According to MACE-MPA-0 (machine-learned potential), the neutral N interstitial (N_i) in rock-salt columbium carbide (32-atom supercell, elemental reference states) has a defect formation energy of 3.1 eV.
According to MACE-MPA-0 (machine-learned potential), a neutral W vacancy defect (VW) in WMoSe3Te [P3m1] (24-atom supercell, elemental reference states) (remark: doubtful: it includes the strain energy of another functional's geometry) has a defect formation energy of 1.9 eV.
At the PET-OMAD-S (machine-learned potential) level, a neutral Al-on-In antisite (AlIn) (site 1 of 3) in In3Al3P2Sb4 [P3m1] (36-atom supercell, elemental reference states) shows a defect formation energy of -0.2 eV.
At the WC level, a neutral B-on-P antisite (BP) in B2NP [R3m] (28-atom supercell, elemental reference states) (remark: doubtful: it includes the strain energy of another functional's geometry) shows a defect formation energy of 0.7 eV.
At the DFT-PBEsol level, a neutral Co-on-Al antisite (CoAl) (14-fold site) in RuCo3Al4 [P4/mmm] (32-atom supercell, elemental reference states) shows a defect formation energy of 2.0 eV.
According to DFT-PBEsol, the neutral Al self-interstitial (Al_i) in NbAl12 [Im-3] (Al-rich environment, 26 atoms per supercell) (remark: doubtful) has a defect formation energy of 1.5 eV.
At the DFT (LDA) level, a neutral Se vacancy defect (VSe) (site 1 of 4) in WMo3Se8 [Pmm2] (24-atom supercell, elemental reference states) (remark: doubtful: it includes the strain energy of another functional's geometry) shows a defect formation energy of 3.2 eV.
According to DFT-PBE, a neutral Sb interstitial in In6As5Sb [Pm] (24-atom cell, from the pure elements) (remark: doubtful) has a defect formation energy of 2.8 eV.
At the DFT-PBE level, a neutral Ga vacancy defect (VGa) in In2GaP3 [P3m1] (+0.5% biaxial strain in the (0001) plane (cubic {111}), 24-atom supercell, referenced to the pure elements) (remark: doubtful: it includes the strain energy of another functional's geometry) shows a defect formation energy of 3.8 eV.
At the PBE+D3(BJ) level, a neutral Al vacancy defect (VAl) in MgZnAl4O8 [F-43m] (28-atom supercell, elemental reference states) (remark: doubtful: it includes the strain energy of another functional's geometry) shows a defect formation energy of 12.0 eV.
At the DFT-PBEsol level, a neutral Ga-on-Sb antisite (next to 1 Ga and 3 In) in CuPt-ordered InGaSb2 [R3m] (28-atom cell, from the pure elements) (remark: doubtful: it includes the strain energy of another functional's geometry) shows a defect formation energy of 1.1 eV.
At the DFT (LDA) level, the neutral O interstitial (O_i) in zirconium(IV) telluride [P-3m1] (Te-rich environment, 27 atoms per supercell) (remark: doubtful: it includes the strain energy of another functional's geometry) shows a defect formation energy of -2.7 eV.
At the SCAN level, a neutral Ge vacancy defect (VGe) (4-fold site) in gamma-trigermanium tetranitride (N-rich environment, 28 atoms per supercell) (remark: doubtful: it includes the strain energy of another functional's geometry) shows a defect formation energy of 8.2 eV.
At the rVV10 level, a neutral Mo vacancy defect (VMo) in WMoSTe3 [P3m1] (24-atom supercell, elemental reference states) shows a defect formation energy of 3.2 eV.
At the DFT-r2SCAN level, a neutral O vacancy defect (VO) (site 2 of 6) in monoclinic tungstia [P2_1/c] (W-rich environment, 32 atoms per supercell) (remark: doubtful: the cells may differ in a second way, such as a distortion that only some of them made, so their differences needn't come from the stated change) shows a defect formation energy of 1.9 eV.
According to MACE-MPA-0 (machine-learned potential), a neutral Cd-on-Te antisite (CdTe) in zinc-blende cadmium(II) telluride [F-43m] (Te-rich environment, 32 atoms per supercell) has a defect formation energy of 3.4 eV.